Electron mass: theory against experiment

### black P (Cmce)
| source | value | notes |
|---|---|---|
| HSE06 + SOC | 0.22 m_e | calculated |
| experiment | 0.38 m_e | black phosphorus, single crystal, cyclotron mass, field perpendicular to ab plane, 10.4 meV, cyclotron resonance |

### PbBi4Te7 (P-3m1)
| source | value | notes |
|---|---|---|
| PBE+D3(BJ) | 0.111 m_e | calculated |
| r2SCAN+rVV10 | 0.26 m_e | calculated |
| r²SCAN | 0.29 m_e | calculated |
| experiment | 0.29 m_e | effective carrier mass, strongly degenerate n-type, plasma edge reflectivity |

### rhombohedral Bi2Te3
| source | value | notes |
|---|---|---|
| HISS | 0.124 m_e | calculated |
| r2SCAN+D3(BJ) | 0.123 m_e | calculated |
| r2SCAN+D4 | 0.125 m_e | calculated |
| PBEsol | 0.094 m_e | calculated |
| r²SCAN | 0.123 m_e | calculated |
| LDA | 0.09 m_e | calculated |
| HSE06 with spin-orbit coupling where it matters, over all directions | 0.16 m_e | calculated |
| r2SCAN+rVV10 | 0.121 m_e | calculated |
| experiment | 0.58 m_e | tetradymite, density-of-states |

### rock-salt PbSe (Fm-3m)
| source | value | notes |
|---|---|---|
| PW91 | 0.128 m_e | calculated |
| PBEsol | 0.121 m_e | calculated |
| rev-vdW-DF2 | 0.12 m_e | calculated |
| SCAN | 0.141 m_e | calculated |
| r²SCAN | 0.148 m_e | calculated |
| HSE06 + SOC | 0.069 m_e | calculated |
| PBE | 0.132 m_e | calculated |
| HSE06 with spin-orbit coupling where it matters, over all directions | 0.07 m_e | calculated |
| experiment | 0.07 m_e | 300 K |
| experiment | 0.3 m_e | average weighted mass |
| experiment | 0.048 m_e | NaCl type, density-of-states, single valley |

### rock-salt KBr (Fm-3m)
| source | value | notes |
|---|---|---|
| LDA | 0.357 m_e | calculated |
| r2SCAN+D3(BJ) | 0.385 m_e | calculated |
| PBEsol | 0.371 m_e | calculated |
| PBE | 0.391 m_e | calculated |
| WC | 0.375 m_e | calculated |
| PBEsol+D3(BJ) | 0.371 m_e | calculated |
| r²SCAN | 0.389 m_e | calculated |
| PBE+SOC | 0.378 m_e | calculated |
| experiment | 0.71 m_e | rock salt, polaron mass |
| experiment | 0.7 m_e | polaron mass, cyclotron resonance |

### CrSi2 (P6422)
| source | value | notes |
|---|---|---|
| r²SCAN | 0.881 m_e | calculated |
| rSCAN | 0.894 m_e | calculated |
| optB88-vdW | 0.865 m_e | calculated |
| LDA | 0.779 m_e | calculated |
| PBE | 0.846 m_e | calculated |
| revPBE | 0.816 m_e | calculated |
| PBEsol | 0.796 m_e | calculated |
| experiment | 7 m_e | C40, density-of-states, approximate |

### B1 KCl
| source | value | notes |
|---|---|---|
| PBE | 0.455 m_e | calculated |
| PBEsol | 0.437 m_e | calculated |
| GLLB-SC | 0.499 m_e | calculated |
| r²SCAN | 0.45 m_e | calculated |
| PBE+SOC | 0.448 m_e | calculated |
| r2SCAN+rVV10 | 0.45 m_e | calculated |
| optB88-vdW | 0.449 m_e | calculated |
| LDA | 0.412 m_e | calculated |
| experiment | 0.92 m_e | polaron, cyclotron resonance |
| experiment | 0.922 m_e | polaron mass, low temperature, cyclotron resonance |
| experiment | 0.9 m_e | polaron mass, approximate, cyclotron resonance |

### α-NbO2 (I41/a)
| source | value | notes |
|---|---|---|
| r2SCAN+D3(BJ) | 4.985 m_e | calculated |
| optPBE-vdW | 3.438 m_e | calculated |
| WC | 3.489 m_e | calculated |
| r²SCAN | 3 m_e | calculated |
| experiment | 13 m_e | - |

### tetragonal BaTiO3 (P4mm)
| source | value | notes |
|---|---|---|
| PBEsol | 0.595 m_e | calculated |
| PBE+SOC | 0.565 m_e | calculated |
| PBE | 0.655 m_e | calculated |
| optB86b-vdW | 0.628 m_e | calculated |
| r²SCAN | 0.675 m_e | calculated |
| LDA | 0.559 m_e | calculated |
| MS-PBEl | 0.664 m_e | calculated |
| HSE06 with spin-orbit coupling where it matters, over all directions | 0.68 m_e | calculated |
| experiment | 6.5 m_e | n-type |

### chalcopyrite CuGaS2
| source | value | notes |
|---|---|---|
| rSCAN | 0.156 m_e | calculated |
| r2SCAN, without spin-orbit coupling, over all directions | 0.19 m_e | calculated |
| HSE06 | 0.196 m_e | calculated |
| TASK | 0.236 m_e | calculated |
| r²SCAN | 0.172 m_e | calculated |
| PBEsol | 0.125 m_e | calculated |
| PBE | 0.11 m_e | calculated |
| LDA | 0.122 m_e | calculated |
| experiment | 0.13 m_e | phase-shift-difference |

### zinc-blende BP (F-43m)
| source | value | notes |
|---|---|---|
| mBJ | 0.328 m_e | calculated |
| PBE | 0.313 m_e | calculated |
| PBEsol | 0.307 m_e | calculated |
| r²SCAN | 0.304 m_e | calculated |
| PBE+D3 | 0.314 m_e | calculated |
| PBE+D4 | 0.311 m_e | calculated |
| LDA | 0.309 m_e | calculated |
| r2SCAN+SOC | 0.302 m_e | calculated |
| experiment | 0.67 m_e | zincblende, 300 K |

### Cu2O (Pn-3m)
| source | value | notes |
|---|---|---|
| r2SCAN+D4 | 0.9 m_e | calculated |
| PBEsol | 0.949 m_e | calculated |
| PBE+U | 0.66 m_e | calculated |
| HSE06 | 0.839 m_e | calculated |
| PBE | 0.926 m_e | calculated |
| LDA (VWN) | 0.946 m_e | calculated |
| r²SCAN | 0.92 m_e | calculated |
| LDA | 0.947 m_e | calculated |
| experiment | 1 m_e | - |
| experiment | 0.99 m_e | cuprite, polaron mass, uncorrected |

### KTaO3 (Pm-3m)
| source | value | notes |
|---|---|---|
| PBEsol | 0.387 m_e | calculated |
| HSE06 | 0.406 m_e | calculated |
| SCAN | 0.414 m_e | calculated |
| PBE | 0.405 m_e | calculated |
| r²SCAN | 0.418 m_e | calculated |
| rSCAN | 0.402 m_e | calculated |
| LDA | 0.376 m_e | calculated |
| SCAN+rVV10 | 0.406 m_e | calculated |
| experiment | 0.8 m_e | perovskite, density-of-states, Seebeck coefficient |

### PbTe (Fm-3m)
| source | value | notes |
|---|---|---|
| LDA | 0.117 m_e | calculated |
| experiment | 0.22 m_e | cubic, 298 K |

### As2Te3 (P21/c)
| source | value | notes |
|---|---|---|
| r²SCAN | 0.71 m_e | calculated |
| experiment | 0.36 m_e | density-of-states |

### skutterudite IrSb3
| source | value | notes |
|---|---|---|
| r²SCAN | 0.16 m_e | calculated |
| experiment | 1.51 m_e | - |